First-principles data

With r2SCAN, we obtain for V3Fe (space group Pm-3n) (-2.25% biaxial strain in the (001) plane) a density of 7.276 g/cm³, a mean distance to the nearest neighbour of 2.343 Å, a shortest distance from V to its first shell of neighbours of 2.255 Å, a longest distance from V to its first shell of neighbours of 2.832 Å and a strain normal to the (001) plane of 1.433 %.
Calculations on ZrTa2TiB4 (space group Pmm2, no. 25) with r2SCAN yield a density of 9.719 g/cm³, a mean distance to the nearest neighbour of 2.132 Å, a lattice constant a of 3.127 Å, a lattice constant b of 3.337 Å, a lattice constant c of 8.910 Å and a mean distance from the Ti site to its 7 nearest neighbours of 2.423 Å.
Calculations on Ag4CuGaAs (space group P4/mmm) with r2SCAN yield a density of 8.694 g/cm³, a mean distance to the nearest neighbour of 2.711 Å and a mean distance from the Ag site to its 11 nearest neighbours of 2.879 Å.
With HSE06, we obtain for Ba2SbAsO6 (space group Fm-3m, no. 225) a density of 6.766 g/cm³, a lattice constant a of 8.228 Å and a mean distance from Sb to its 6 nearest neighbours of 2.245 Å.
Calculations on ordered SnS0.2Te0.8 (space group C2/m, no. 12) with r2SCAN yield a density of 6.158 g/cm³, a mean distance to the nearest neighbour of 3.061 Å, a lattice constant a of 14.66 Å, a lattice constant b of 4.434 Å, a lattice constant c of 10.82 Å and a β of the conventional cell of 119.4 °.
With r2SCAN, we obtain for RuSe2 (ruthenium diselenide) (space group P42/mnm, no. 136) a density of 7.062 g/cm³, a mean distance to the nearest neighbour of 2.445 Å, a lattice constant a of 5.634 Å, a lattice constant c of 3.838 Å and a mean distance from the Se site to its 3 nearest neighbours of 2.455 Å. Experiment gives RuSe2 (pyrite, Pa-3) a density of 8.25 g/cm³.
With r2SCAN, we obtain for Ta2Pb (space group I4/mmm, no. 139) a density of 15.94 g/cm³, a mean distance to the nearest neighbour of 2.911 Å, a lattice constant a of 3.578 Å, a lattice constant c of 9.263 Å and a mean distance from the Pb site to its 10 nearest neighbours of 3.010 Å.
With HSE06, we obtain for CsKMg2SbAs (space group Imm2) a density of 3.533 g/cm³, a mean distance to the nearest neighbour of 3.054 Å, a lattice constant a of 6.690 Å, a lattice constant b of 6.723 Å, a lattice constant c of 17.44 Å and a mean distance from Sb to its 4 nearest neighbours of 2.928 Å.
With r2SCAN, we obtain for ZrCu2Ge (space group P63/mmc, no. 194) a density of 7.984 g/cm³, a mean distance to the nearest neighbour of 2.543 Å, a lattice constant a of 4.098 Å, a lattice constant c of 8.320 Å and a mean distance from the Ge site to its 6 nearest neighbours of 2.491 Å.
Calculations on RbMgAsBr5Cl (space group P1, no. 1) with HSE06 yield a density of 3.289 g/cm³, a mean distance to the nearest neighbour of 2.662 Å, a lattice constant a of 6.811 Å, a lattice constant b of 6.815 Å, a lattice constant c of 7.718 Å and a mean distance from Cl to its 2 nearest neighbours of 2.519 Å.
Calculations on Mg2TiCu (space group I4/mmm, no. 139) with r2SCAN yield a density of 3.799 g/cm³, a mean distance to the nearest neighbour of 2.738 Å, a lattice constant a of 4.315 Å, a lattice constant c of 15.03 Å and a mean distance from the Ti site to its 4 nearest neighbours of 2.612 Å.
With HSE06, we obtain for Ca8N2Sb2TeSe (space group Amm2, no. 38) a density of 3.721 g/cm³, a mean distance to the nearest neighbour of 2.629 Å, a lattice constant a of 6.730 Å, a lattice constant b of 6.718 Å, a lattice constant c of 15.77 Å and a mean distance from the Sb site to its 9 nearest neighbours of 3.303 Å.
Calculations on BaSrCl4 (space group P4/nmm) (2 + 2 superlattice) with r2SCAN yield a density of 3.307 g/cm³, a mean distance to the nearest neighbour of 3.090 Å, a lattice constant a of 5.058 Å, a lattice constant c of 14.39 Å, a mean distance from Sr to its 8 nearest neighbours of 3.063 Å and a mean distance from Ba to its 8 nearest neighbours of 3.146 Å.
With r²SCAN+D3(BJ), we obtain for P3Cl (space group Cmc21, no. 36) a density of 2.660 g/cm³, a mean distance to the nearest neighbour of 2.117 Å, a lattice constant b of 13.06 Å and a mean distance from the P site to its first shell of neighbours of 2.147 Å.
Calculations on KHCl2 (space group R-3m, no. 166) with r2SCAN yield a density of 1.499 g/cm³, a mean distance to the nearest neighbour of 1.954 Å, a lattice constant a of 4.871 Å, a lattice constant c of 17.95 Å and a mean distance from the K site to its 6 nearest neighbours of 3.159 Å.
With r2SCAN, we obtain for PtZn3 (space group Pmm2, no. 25) a density of 11.53 g/cm³, a mean distance to the nearest neighbour of 2.666 Å, a lattice constant a of 2.800 Å, a lattice constant b of 4.323 Å, a lattice constant c of 4.655 Å and a mean distance from the Zn site to its 12 nearest neighbours of 2.712 Å.
Calculations on TlCdAsCl6 (space group P312, no. 149) with r2SCAN yield a density of 3.700 g/cm³, a mean distance to the nearest neighbour of 2.605 Å, a lattice constant a of 6.673 Å, a lattice constant c of 7.034 Å and a mean distance from the As site to its 6 nearest neighbours of 2.515 Å.
Calculations on LaGe2NbO8 (space group I-4) with r2SCAN yield a density of 6.153 g/cm³, a mean distance to the nearest neighbour of 1.845 Å, a lattice constant a of 4.930 Å, a lattice constant c of 11.22 Å and a mean distance from the La site to its 8 nearest neighbours of 2.443 Å.
With r2SCAN, we obtain for Cr3VCN (space group Imm2) a density of 6.541 g/cm³, a mean distance to the nearest neighbour of 1.900 Å, a lattice constant a of 3.914 Å, a lattice constant b of 3.982 Å, a lattice constant c of 7.588 Å and a mean distance from the Cr site to its 3 nearest neighbours of 1.946 Å.
Calculations on Ba3CuAg2O6 (space group C2/m, no. 12) with r2SCAN yield a density of 6.723 g/cm³, a mean distance to the nearest neighbour of 2.210 Å, a lattice constant a of 9.480 Å, a lattice constant b of 5.913 Å, a lattice constant c of 6.984 Å and a β of the conventional cell of 96.54 °.
Calculations on PdNi5 (space group P-6m2) with r2SCAN yield a density of 9.650 g/cm³, a mean distance to the nearest neighbour of 2.454 Å, a lattice constant a of 2.550 Å, a lattice constant c of 12.22 Å and a mean distance from the Pd site to its 12 nearest neighbours of 2.605 Å.
With r2SCAN, we obtain for AuAlF6 (space group R-3, no. 148) a density of 5.809 g/cm³, a mean distance to the nearest neighbour of 1.849 Å, a lattice constant a of 4.947 Å, a lattice constant c of 13.68 Å and a mean distance from the Au site to its 6 nearest neighbours of 2.121 Å.
Calculations on Ag4TiTe3S (space group Cm, no. 8) with HSE06 yield a density of 5.890 g/cm³, a mean distance to the nearest neighbour of 2.548 Å, a lattice constant a of 8.940 Å, a lattice constant b of 9.113 Å, a lattice constant c of 7.559 Å and a β of the conventional cell of 125.0 °.
With r2SCAN, we obtain for Na2SrBr4 (space group C2/m) a density of 3.303 g/cm³, a mean distance to the nearest neighbour of 2.900 Å, a lattice constant a of 15.47 Å, a lattice constant b of 4.438 Å, a lattice constant c of 7.278 Å and a β of the conventional cell of 114.3 °.
With r2SCAN, we obtain for Ba2Ag2AsP (space group P-6m2, no. 187) a density of 6.107 g/cm³, a mean distance to the nearest neighbour of 2.906 Å, a lattice constant a of 4.568 Å, a lattice constant c of 8.973 Å and a mean distance from the P site to its 3 nearest neighbours of 2.637 Å.
Calculations on BeMg3Se4 (space group R3m, no. 160) with HSE06 yield a density of 3.445 g/cm³, a mean distance to the nearest neighbour of 2.440 Å, a lattice constant a of 4.055 Å, a lattice constant c of 40.40 Å and a mean distance from the Mg site to its 4 nearest neighbours of 2.542 Å.
With r2SCAN, we obtain for Sr2CuIrIn4 (space group Amm2, no. 38) a density of 7.611 g/cm³, a mean distance to the nearest neighbour of 2.838 Å, a lattice constant a of 7.818 Å, a lattice constant b of 4.439 Å, a lattice constant c of 11.20 Å and a mean distance from the Cu site to its 9 nearest neighbours of 2.929 Å.
With HSE06, we obtain for MgMn5SSe5 (space group Cm) (remark: not the ground state) a density of 4.985 g/cm³, a mean distance to the nearest neighbour of 2.683 Å, a lattice constant a of 6.665 Å, a lattice constant b of 11.55 Å, a lattice constant c of 6.662 Å and a β of the conventional cell of 109.4 °.
With PBEsol, we obtain for TiNbMoN3 (space group Cm, no. 8) a density of 7.743 g/cm³, a mean distance to the nearest neighbour of 2.137 Å, a lattice constant a of 7.474 Å, a lattice constant b of 2.875 Å, a lattice constant c of 5.696 Å and a β of the conventional cell of 102.4 °.
Calculations on ordered Ge0.2Si0.8C (space group Imm2, no. 44) with r2SCAN yield a density of 3.827 g/cm³, a mean distance to the nearest neighbour of 1.889 Å, a lattice constant a of 3.109 Å, a lattice constant b of 15.55 Å, a lattice constant c of 4.396 Å and a mean distance from the Ge site to its 4 nearest neighbours of 1.964 Å.
With PBEsol, we obtain for Ba3Eu3Ca2Mg4 (space group I4/mmm, no. 139) (remark: not the ground state) a density of 3.771 g/cm³, a mean distance to the nearest neighbour of 3.619 Å, a lattice constant a of 5.812 Å, a lattice constant c of 27.25 Å, a mean distance from Ba to its 8 nearest neighbours of 3.695 Å and a mean distance from Eu to its 8 nearest neighbours of 3.695 Å.
Calculations on L12 NiPt3 with r2SCAN (remark: doubtful) yield a density of 18.70 g/cm³.